When orthorhombic CaCo2Sb2O8 in Cmc21 is calculated with r2SCAN+U, the bulk modulus K is 117 GPa.

When Sc3AsSe3 in I4132 is calculated with r2SCAN+rVV10, the bulk modulus K is 64 GPa.

When rhombohedral nickel iron palladium oxide NiFe2PdO6 in R3 is calculated with r2SCAN+U, the bulk modulus K is 210 GPa.

We ran r2SCAN+rVV10 on CoBiSb2 in Immm and found that its bulk modulus K is 90 GPa.

We ran r2SCAN+rVV10 on trigonal SbAsSe3 in P3m1 and found that its bulk modulus K is 37 GPa.

When tetragonal barium bismuth hydride Ba2BiH2 in I4/mmm is calculated with r2SCAN+rVV10, the bulk modulus K is 31 GPa.

We ran r2SCAN on orthorhombic lithium thiophosphate in Pna21 and found that its bulk modulus K is 25 GPa.

We ran r2SCAN+U on orthorhombic MoSb2O6 in Fmm2 and found that its bulk modulus K is 42 GPa.

When triclinic silver copper vanadium oxide Ag2CuVO4 in P1 is calculated with r2SCAN+rVV10, the bulk modulus K is 91 GPa.

We ran r2SCAN on Mg3HgS4 in P-4m2 and found that its bulk modulus K is 59 GPa.

We ran r2SCAN on Tl3Er7In6O24 in R-3 and found that its bulk modulus K is 157 GPa.

We ran r2SCAN on Cu2AuVSe4 in P-42c and found that its bulk modulus K is 38 GPa.